Computed values

ωB97X-D3(BJ) predicts that gaseous ClOF⁻ (doublet, anion of: fluorooxochlorine) has a zero point energy (ZPE) of 0.084 eV.
r2SCAN predicts that Pt on C's site in C (Fd-3m) (charge +2) has a Pt displacement from the ideal lattice site of 0.01 Å.
r2SCAN + defect scattering theory predicts that Nb substituting for Ni in nickel monosilicide (NiSi) (Pnma, orthorhombic) (remark: not checked against measurements) has a Tr(Δρ$_0$)/(3c) (c → 0) of 33.8 μΩ cm per at.%, an a-axis residual resistivity per atomic percent in the dilute limit of 27.0 μΩ cm per at.%, a Δρ$_0$,b/c in the dilute limit of 35.6 μΩ cm per at.% and an out-of-plane (c-axis) residual resistivity per at.%, dilute limit of 38.7 μΩ cm per at.%.
transition-state theory on r2SCAN+rVV10 predicts that the reaction Hf(NMe2)4 → C8H23HfN4* + H* (by C-H scission; Hf(NMe2)4 = tetrakis(dimethylamido)hafnium) at a full inhibitor layer of butanethiol (bound by BuSH → C4H9S* + ½ H2; 6.1 per nm²), less one molecule per cell, on bare Cu(111) slab (1.48 nm² periodic slab, gas held at 10 Pa) (remark: not checked against measurements; a higher saddle may lie on the way; with estimated vibrations) has an Arrhenius activation energy of the reaction from the adsorbed state at 250 °C of 3.09 eV, a log10 of the frequency factor for reaction of the adsorbed molecule in s⁻¹ at 250 °C of 9.9, a log10 of the rate constant from the adsorbed state in s⁻¹ at 250 °C of -19.9 and a log10 of the probability of reaction per gas-surface collision at 250 °C of -33.3.
optB88-vdW//rev-vdW-DF2 predicts that Cp/Al-terminated Al$_3$Ti(110) (lateral cell area: 1.4 nm²) (remark: not checked against measurements; lies above a mixture of thinner and denser layers in rev-vdW-DF2) has an average formation energy per adsorbate with respect to CH$_4$ and H$_2$ gases, 5.0 adsorbates/nm² of 5.81 eV.
r2SCAN-D4/SMD//B3LYP-D4 gives the aqueous cleavage of the Ge-O bond of Ge(OH)3-OSiH3 (a cluster model of SiGe's oxide) by HF2⁻ with NH4⁺ (with 3 extra water molecules treated explicitly, 1 mol L⁻¹ preassembled etchant, via an associative pathway) (remark: this method missed its lab check; in ωB97M-V/SMD it lies below a neighboring minimum, so is no barrier from that side) a ΔG(separated reactants → TS2) at 25 °C (H transfer) of 3.8 kJ mol⁻¹.
ωB97M-V//ωB97X-D3(BJ) gives the gas-phase ion-pair formation e⁻ + GeMe(OMe)3 → Ge(OMe)3⁺ + CH3⁻ + e⁻ (remark: not checked against measurements) a thermochemical onset at 0 K of 10.48 eV.
r2SCAN predicts that manganese on a nickel site at an antiphase domain boundary lying on (112) in nickel monoaluminide (NiAl) (Pm$\bar{3}$m, cubic) (R = 1/2[11$\bar{1}$]) has a magnetic moment of Mn at the site nearest the fault plane of 3.42 Bohr magnetons and a local magnetic moment on Mn in the bulk-like region away from the fault of 3.10 Bohr magnetons.
TASK gives a Si dangling bond (backed by three Si, a centre of the Pb family) near the interface of Si(110) under nitrided SiO$_2$ (0.8 Å on the silicon side of interface no. 1) (remark: one site in one model; the same calculation in HSE06 failed its lab check) a trap energy E$_T$ − E$_V$ for the 0/-1 transition, referenced to the Si valence band of 0.70 eV.
r2SCAN+rVV10 predicts that one Ni atom on free-standing monolayer 1H-WSe2 with one W vacancy (where it lands from above) has a net Bader charge of Ni of 0.39 e, a site-projected moment of Ni (Hirshfeld scheme) of 0.00 Bohr magnetons, a spin moment of the whole cell (N↑ − N↓) of 0 Bohr magnetons, a closest Ni–Se distance of 2.32 Å and a closest Ni–W distance of 2.86 Å.
harmonic transition-state theory on rev-vdW-DF2 predicts that the dissociation of adsorbed Al(CH$_3$)$_3$F into adsorbed Al(CH$_3$)$_3$ and F on W(110) (remark: this method missed its lab check on barriers; only an estimate, as no saddle converged) has a log₁₀(k_−1/s⁻¹), reverse step, per site with θ = 1 for each reacting adsorbate, T = 300 °C of 11.4.
LAK on r2SCAN geometries gives an O atom (bonded to 1 In, 1 Ga and 2 Zn; to 1 Ga and 2 Zn without the defect; 3.53 Å from the defect) at an O vacancy (charge 0; the missing O was bonded to 1 In, 2 Ga and 1 Zn; nearest metals Ga at 1.7 Å, Zn at 1.8 Å, In at 2.4 Å, Ga at 2.5 Å and Ga at 3.4 Å) in underdense amorphous InGaZnO$_4$ of density 5.53 g/cm³ (remark: such values missed their lab check; a learned potential made the glass; the sign means little, as η is near 1) a ¹⁷O quadrupole coupling C_Q (eQV_zz/h) of -2.91 MHz.